First-principles data

Calculations on alpha-AgSbS₂ (No. 15) with HSE06, on the structure from r²SCAN+rVV10, of the electrons alone, at long wavelengths yield an optical birefringence from the HSE06 hybrid functional of 0.365 and a refractive index n (HSE06) of 2.895. When it is measured, the size of the birefringence is 0.45 (miargyrite, at 589 nm).

With HSE06, on the structure from r²SCAN, of the electrons alone, at long wavelengths, we obtain for tetragonal AgGaSnSe₄ (No. 82) an optical birefringence from the HSE06 hybrid functional of 0.021 and a refractive index n (HSE06) of 2.613.

With HSE06, on the structure from r²SCAN, of the electrons alone, at long wavelengths, we obtain for hexagonal ScGaO₃ (No. 185) an optical birefringence from the HSE06 hybrid functional of 0.010 and a refractive index n (HSE06) of 1.969.

Calculations on β-SnS with HSE06, on the structure from r²SCAN+rVV10, of the electrons alone, at long wavelengths yield an optical birefringence from the HSE06 hybrid functional of 0.901 and a refractive index n (HSE06) of 3.922. In the lab, SnS (orthorhombic) shows a refractive index of 3.6 (single crystal, infrared, extrapolated to zero wavelength, excluding lattice and free-carrier parts, infrared reflection).